DFT results

r2SCAN+rVV10 run on hydroxylated monoclinic HfO2 (-111) with terminal OH, bridging OH and H2O densities of 2.3, 2.3 and 2.3 nm⁻² respectively, reaction O-H* + Hf(NMe2)4 → O-Hf(NMe2)3* + HNMe2 (first ligand exchange), 1.31 nm² surface cell finished: ZPE(TS) − ZPE(adsorbed reactants) = -0.01 eV, change in zero-point energy from the separated reactants to the transition state = -0.02 eV, zero-point vibrational energy (ZPVE) correction to the energy of reaction, from separated reactants to separated products = 0.00 eV
r2SCAN+rVV10 run on Ge(110):H (1 H per top Ge), etch step (*Ge)(*GeH)2GeF + HF(g) → (*GeH)2GeF2 + *GeH (HF breaking the Ge-Ge back bond), 1.36 nm² supercell finished: change in zero-point energy from the adsorbed reactant to the transition state = -0.08 eV, ΔE_ZPE of the transition state vs. separated reactants = -0.01 eV, ZPE correction to the reactant adsorption energy = 0.07 eV, ZPE correction to the reaction energy (separated reactants → product) = 0.00 eV
r2SCAN+rVV10 run on Si0.5Ge0.5(100)-(2×1), with one H on each dimer atom, etch step (*Ge)(*GeH)(*Si)Si(OH) + H2O(g) + H2O(g) → (*Ge)(*Si)Si(OH)2 + *GeH2 + H2O(g) (H2O breaking the Si-Ge dimer bond, with a second H2O as the proton's relay), at the Si that starts bonded to O at 1.66, Si at 2.36, Ge at 2.40 and Ge at 2.46 Å, whose 2.46 Å bond breaks, 1.22 nm² cell (remark: one random arrangement of the alloy; the saddle may be that of another motion) finished: change in zero-point energy from the adsorbed reactant to the transition state = -0.05 eV, ΔE_ZPE of the transition state vs. separated reactants = 0.14 eV
r2SCAN+rVV10 run on (001)-oriented Si with an otherwise H-saturated 2×1 surface reconstruction, reaction Si(SiH3)4(g) → Si(SiH3)3* + SiH3* (dissociative adsorption) at the two atoms of one dimer (bare Si and bare Si), 2.36 nm² surface cell finished: ZPE(TS) − ZPE(adsorbed reactants) = -0.03 eV, change in zero-point energy from the separated reactants to the transition state = -0.02 eV, zero-point energy correction to the adsorption energy before reaction = 0.00 eV, zero-point correction to the reaction energy from the separated reactants to the product = 0.02 eV
r2SCAN+rVV10 run on otherwise clean GaAs(110), reaction C2H5* + H* → C2H6(g) (recombinative desorption) at two top atoms that face each other across a trough (Ga-C2H5 and As-H), 1.35 nm² cell finished: change in activation barrier due to zero-point energy = -0.07 eV, zero-point energy correction to the reaction energy to the separated products = 0.06 eV
r2SCAN+rVV10 run on clean MgO(100), ligand transfer O* + BF3 → O-BF2* + F*, which hands F to a top Mg atom (originally bonded to 5 O), surface unit cell of 1.41 nm² (remark: the saddle may be that of another motion) finished: ZPVE correction to the activation barrier from the adsorbed state = -0.03 eV, ZPVE correction to the saddle-point energy relative to isolated reactants = 0.02 eV
r2SCAN+rVV10 run on dried amorphous SiO2, with strained, exposed Si and 1.4 free OH per nm², reaction O-H* + WF6 → O-WF5* + HF (first ligand exchange), 1.45 nm² surface cell (remark: may bind too strongly, as part of the slab is held; one patch of a glass that a learned potential made) finished: ZPE(TS) − ZPE(adsorbed reactants) = -0.05 eV, zero-point energy correction to the adsorption energy before reaction = 0.02 eV